First-principles data

We ran r2SCAN+rVV10 with HSE06 band edges on S_{Cd} in rhombohedral Cd4SeS3 (R3m, No. 160) (3a (0, 0, 0.5)) (remark: further charges may be stable) and found that its ZPL of the conduction-band-to-defect transition (initial charge state +1) is 1.32 eV, its reorganisation energy λ for electron capture by a centre of charge +1 is 0.53 eV, its ⟨ħω⟩ (e⁻ capture, initial q = +1) is 19 meV, its lower limit of the Huang-Rhys parameter for electron capture at q = +1 is 27.6, its classical activation energy for non-radiative electron capture by a centre of charge +1 is 0.29 eV and its free-to-bound emission peak (radiative electron capture, initial q = +1) is 0.79 eV. When V_{Nb} in orthorhombic LaMg2NbN4 (Pmn21, No. 31) is calculated with r2SCAN with HSE06 band edges (remark: further charges may be stable), the ZPL of the conduction-band-to-defect transition (initial charge state +3) is 1.92 eV, the reorganisation energy λ for electron capture by a centre of charge +3 is 0.91 eV, the free-to-bound emission peak (radiative electron capture, initial q = +3) is 1.02 eV and the 300 K emission peak width (FWHM) for capture of a CBM electron by the +3 charge state is 0.54 eV.